Calculated properties

DFT (r2SCAN) gives BaAsO3 (Fm-3m) a volume of 13.1 Å³ per atom.